First-principles data

BLYP predicts that MgCoO<sub>2</sub> [P4/mmm] (remark: not the ground state) has an atomic volume of 9.7 Å³/atom.

HSE06 gives KTlI<sub>2</sub> [R3m] (lattice fixed to that of RbTlI<sub>2</sub>) a calculated lowest direct band-gap energy E<sub>dir</sub> of 3.662 eV.

r2SCAN predicts that Ba6SrCa2Zn3 [Cmm2] (+3% biaxial strain in the (001) plane, other dimensions held) has an avg. NN distance r<sub>NN</sub> of 3.572 Å, a shortest bond length from Ca to its first coordination sphere of 3.258 Å and a longest Ca bond length in the first coordination shell of 3.376 Å.

HSE06 gives ordered CaMg<sub>2</sub>S<sub>0.5</sub>Se<sub>2.5</sub> [P-1] (remark: doubtful: it includes the strain energy of another functional's geometry) an alloy formation enthalpy from the C2/m parent compounds Mg<sub>6</sub>SSe<sub>5</sub> and Ca<sub>6</sub>SSe<sub>5</sub> of 29.25 meV/atom.